Calculated properties

ZrVN2 (space group P3m1), +2% biaxial strain in the (0001) plane; GGA-PBEsol; electronic density of states near the Fermi level (within about 0.4 eV): 0.639 states/eV per atom; ⟨σ∥⟩ (tension positive): 6.568 GPa
MgPd4Zn2Ga (space group Cmmm); PET-OMat-S (machine-learned potential); Hill shear modulus: 41.30 GPa; Young's modulus (Voigt–Reuss–Hill average): 111.8 GPa; highest zone-center phonon frequency of the computed cell: 281.9 cm^-1; ΔE vs. P4/mmm order: -0.873 meV atom⁻¹; νH: 0.353; longitudinal wave velocity of the polycrystalline aggregate: 4.485 km s⁻¹
rhombohedral Co₃AsO₈ (space group R-3m, rhombohedral), under 20 GPa pressure; r2SCAN meta-GGA; R(589 nm): 23.79 %; index of refraction at 589 nm: 2.896; extinction coefficient at 589 nm: 0.147; index of refraction at 193 nm: 1.516; extinction coefficient at 193 nm: 1.930
cubic V₄Co₄SiGe₃ (space group P-43m, cubic); GGA-PBEsol; cell volume per atom: 13.3 Å3/atom